First-principles data

compound	space group	system	theory	remark	result
hydroxyl-terminated wurtzite ZnO(0001) with bridging OH at a surface density of 5.6 nm⁻²	-	surface O atom (bonded to H and 2 Zn; 0.2 Å above the adsorbate-free surface's top heavy atom; one of 2 alike) beside intact adsorbed pyridine, coverage 0.92 per nm²	r²SCAN ΔSCF on r²SCAN+rVV10 geometries	the slab has an unscreened polarization field; the slab's own field lowers the top's lines by roughly 0.2 eV against the substrate's; a bond of the surface opens	O 1s binding energy (referenced to the vacuum level of the adsorbate-free surface, calibrated to one measured line) 534.23 eV; O 1s chemical shift referenced to the substrate's own O 1s line 0.95 eV; initial-state O 1s chemical shift referenced to the substrate signal -0.09 eV
bare hexagonal La2O3(0001)	-	recoil ejection of O from the surface, kick along the outward normal to the O atom, which has 3 O-La bonds to the surface and is outermost, 1.20 nm² cell at 0 K, one trajectory after a recoil of 10.56 eV	r²SCAN molecular dynamics	-	E_⊥(O) at t = 48.08 fs 2.04 eV; E_⊥(O) at t = 57.44 fs 1.77 eV
the aqueous cleavage of the Si-O bond of SiH3-OH by water (helped by H3PO4)	-	3 further explicit waters, etchant at 1 mol/L, associative path	ωB97M-V/C-PCM//B3LYP-D4	this method missed its lab check; the change with temperature is unreliable	per-bond log10 TST rate (rate in s⁻¹) for 1 M etchant at T = 80 °C 2.8; per-bond log10 TST rate (rate in s⁻¹) for 1 M etchant at T = 160 °C 3.2
bare Nb(110) substrate	-	ordered monolayer of the carboxylic acid C11H5F17O2 (R-COOH → RCOO* + ½ H2, R = 1H,1H,2H,2H-perfluorodecyl), 3.72 molecules per nm², 2 per cell	rev-vdW-DF2	a carboxylate has bent over, and binds through its carbon too	number of gauche defects in the tails 0 per cell; average number of bonds to the surface 8 per molecule; avg. bond length, adsorbate O to substrate Nb 2.22 Å; avg. bond length, adsorbate C to substrate Nb 2.50 Å
rock-salt MgO	-	magnesium-site rhodium (Rh(Mg)), charge -1, spin 1, about Oh symmetry, nucleus: O with 5 Mg at 1.97 to 2.09 Å and 1 Rh at 2.28 Å, 2.28 Å from the atom with the most spin, mean of 6 alike	r²SCAN on HSE06 geometries	-	eQV_zz/h at the ¹⁷O nucleus -0.93 MHz; atomic spin population (Voronoi partitioning) 0.061 electrons
gas-phase dissociation ZrPh(OMe)3 → Zr(OMe)3 + Ph	-	-	ωB97M-V//ωB97X-D3(BJ)	not checked against measurements	energy required to break the bond at T = 0 K 3.53 eV
a-InGaZnO (In:Ga:Zn = 2:3:1)	-	O atom (bonded to 1 In and 2 Ga; 3.88 Å from the defect) at an O vacancy holding one H (charge -1; as H on metal; the missing O was bonded to 2 In, 1 Ga and 1 Zn; nearest metals In at 1.7 Å, Zn at 2.2 Å, Ga at 2.3 Å, In at 3.1 Å and Ga at 3.4 Å)	r²SCAN	not checked against measurements; a learned potential made the glass; it may ionize in a larger cell; metals trap two of the electrons, and in HSE06 such forms are almost never as stable as charge +1; without the cell's charged background, about 0.2 eV higher per unit of positive charge; with the core hole its sign may differ	initial-state O 1s core-level binding energy shift relative to the O average in the defect-free film -0.48 eV; initial-state oxygen 1s core-electron binding energy minus that of the same atom without the defect -0.15 eV
amorphous In-Ga-O with In:Ga = 1:2	-	O atom (bonded to 2 In and 2 Ga at 1.86 to 2.47 Å), defect-free, quenched sample 5	r²SCAN with semicore states	such values missed their lab check; a learned potential made the glass	¹⁷O quadrupolar coupling constant C_Q 3.59 MHz
Ti2AlC	P63/mmc	K on Ti's site	PBEsol on r²SCAN geometries	not checked against measurements	heat of solution of potassium (references: bulk K and bulk Ti) 6.43 eV
the reaction NHN* → NH* + N* on Pt(111)	-	-	r²SCAN+rVV10//rev-vdW-DF2	not checked against measurements	reaction energy with each species adsorbed separately -0.96 eV
TiN(111), with a full layer of F in the places of the next N	-	recoil ejection of N from the surface, kick along the outward normal to the N atom, which has 6 N-Ti bonds to the surface and lies 2.45 Å below the highest atom, 0.93 nm² cell at 0 K, one trajectory after a recoil of 17.59 eV	r²SCAN molecular dynamics	-	maximum attractive force on the departing N atom 6.74 eV/Å; nitrogen height increase Δh at peak force 0.63 Å; exit angle relative to the surface normal as the nitrogen breaks free 3 deg; E_∥ of N as it clears the surface 0.00 eV; E_k(slab) when the N gets clear of the surface 3.28 eV; maximum slab-atom displacement d_max as the N clears the surface 0.96 Å
threefold-coordinated Si with three N neighbours and one dangling bond, near the interface of SiO₂ on Si₃N₄	-	2.0 Å into the amorphous Si3N4 from interface 1, total charge +1, reaction: Si-H → bare Si + H on a nearby anion	HISS	one path at one site in one model; may include a change elsewhere in the stack; not checked against measurements	energy of the transition state relative to the neutral passivated site alone and a hole at the valence edge of amorphous Si3N4 1.82 eV; energy of the final state relative to the neutral passivated site alone and a hole at the valence edge of amorphous Si3N4 0.86 eV
aluminum antimonide (AlSb)	No. 216	(111) face, 21.4 Å slab, relaxed in the 1×1 cell, cut between atomic planes 2.67 Å apart, with Al outermost on one side and Sb on the other	r²SCAN	the clean faces are a reconstruction, which may need heat to form; may depend on the slab's thickness; on a k-mesh that may miss the band edges	calculated slab band gap including surface states 0.00 eV
gaseous Se(iPr)Cl	-	name: chloro(isopropyl)selenium	binary-encounter-Bethe (BEB) theory on G0W0 levels//ωB97X-D3(BJ)	not checked against measurements	E(σ_max) for electron-impact ionization 67 eV
Ce-substituted Hf₀.₅Zr₀.₅O₂ (monoclinic, P21/c) with a Ce cation fraction of 12.5%	-	clamped to the polar phase's (001) plane at -2% biaxial strain, in its own lowest orientation, one quasi-random Hf14Zr14Ce4O64 cell	HSE06 on r²SCAN+rVV10 geometries	not checked against measurements; the monoclinic phase is strongly distorted	energy relative to the polar orthorhombic Pca2_1 film -32.1 meV per formula unit
molybdenum phosphide (MoP)	No. 187	V_P–Cl complex	r²SCAN	not checked against measurements	log10 of the vacancy-to-host-atom ratio at which half of the chlorine is trapped at 100 °C -89.5; log10 of the vacancy-to-host-atom ratio at which half of the chlorine is trapped at 400 °C -49.9; log10 of the vacancy-to-host-atom ratio at which half of the chlorine is trapped at 800 °C -31.6
rupture of the Si-B bond between SiH₂(OH) and BH₃ in the monoanionic boron-doped silicon cluster by the NH₂O⁻ anion in water	-	3 further explicit waters, etchant at 1 mol/L, direct path with no adduct	DLPNO-CCSD(T)/CBS//B3LYP-D4 plus ωB97M-V/SMD solvation	this method missed its lab check; continuum solvation is poor at so high a charge	complexation free energy at 25 °C (reactant complex minus separated reactants) 15.0 kJ mol⁻¹; relative Gibbs free energy of transition state 1 (H transfer, 25 °C, separated reactants = 0) 128.4 kJ mol⁻¹; relative Gibbs energy of the intermediate (bond unbroken, 25 °C, separated reactants = 0) 65.8 kJ mol⁻¹; G(TS2) − G(separated reactants), Si–O forming, Si–B breaking, 25 °C 72.1 kJ mol⁻¹; Gibbs free energy of the product complex relative to the separated reactants at 25 °C -92.8 kJ mol⁻¹
zinc-blende GaAs	-	gallium antisite on the arsenic site (Ga(As)), net spin 3 μB at charge +1 and 2 μB at charge 0	HISS	the spin is unsure; such values missed their lab check	FWHM at 0 K of the luminescence from electron capture by a centre of charge +1 0.19 eV
H_O in a-InGeO (In:Ge = 5:1)	-	charge -1, with H bonded to In at 1.72 Å, and 2.82 Å from the nearest O	r²SCAN	a learned potential made the glass; this method's wavenumbers just missed their lab check	highest harmonic vibrational frequency of H 1745 cm⁻¹; H Bader charge -0.38 e
hexagonal GaN	-	iridium interstitial defect (Irᵢ), charge 0, spin 1/2, about Cs symmetry, nucleus: Ga with 4 N at 1.88 to 1.96 Å, 3.63 Å from the atom with the most spin, mean of 2 alike	HSE06	the isotropic part lacks core polarization	A_iso(⁶⁹Ga) 0.55 MHz; dipolar hyperfine coupling T(⁶⁹Ga) (A∥ = A_iso + 2T) 3.14 MHz
bare AlN(10-10)	-	band of the C-H stretch of CH3 bonded to N (the highest in wavenumber of 6 such; one mode per cell) at the reacting site after the step Hf(NMe2)4 → Hf(NMe2)3* + NMe2*, 0.9 nm² cell	HSE06-D3(BJ)	the product may have lower forms	average length of the stretching bonds 1.081 Å
a bilayer of PtSSe (Se-Pt-S from the bottom) on PtS2 in AbC CaB stacking	-	sites lettered from the bottom, anions in capitals, strained to a common lattice	HSE06-D3(BJ) on r²SCAN+rVV10 geometries	not checked against measurements	electrostatic potential of the top vacuum region relative to the bottom one -748.2 mV
amorphous Sc2O3	-	one N2 molecule	PBE0-D3(BJ) on r²SCAN+rVV10 geometries	not checked against measurements; a learned potential made the glass; for the intact gas, which may also react with the glass	incorporation energy at the lowest-energy site (relative to the isolated gas species, negative if bound, median of 5 supercells) 1.85 eV
antipolar orthorhombic (Pbca) ZrO2 with Ce on 6.25% of the cation sites	-	clamped to the polar phase's (001) plane at +3% biaxial strain, in its own lowest orientation, one quasi-random Zr30Ce2O64 cell	HSE06 on r²SCAN+rVV10 geometries	not checked against measurements	calculated bandgap (counting any defect levels) 3.95 eV